1. Ta5Mo4Ir in P4/mmm: r²SCAN ħω_p (intraband, unscreened) 5.00 eV, minimum Drude plasma frequency over polarization directions 4.14 eV, lowest plasmon excitation energy 15.49 eV, −Re(ε)/Im(ε) at a wavelength of 633 nm 0.16, solar absorptance of an opaque sample 35 %, luminous transmittance of a 10 nm thick film 20 %